Ta2O5 (Cmmm), (010) surface, 6.5 Å film | PET-OMAD-S (machine-learned potential) | E_surf: 0.78 J/m²
Sn₂PbTe₃ (C2/m) | DFT (LDA) | volume: 31.1 Å^3/atom